Ni2PdPtSi2 (space group P4mm), 1 + 1 superlattice
functional: mBEEF
remark: doubtful: it includes the strain energy of another functional's geometry
E_f: -0.7 eV per atom

GaAu3Ce2La2 (space group Pmm2, No. 25), (1+1) SL
functional: mBEEF
magnetization M: 0.4 μB/atom

In2H2SeS (space group P-1), 2 + 2 superlattice
functional: rev-vdW-DF2
volume: 24 Å³ per atom

VTe2 (space group P-3m1)
functional: rVV10
magnetization M: 0.4 μB/atom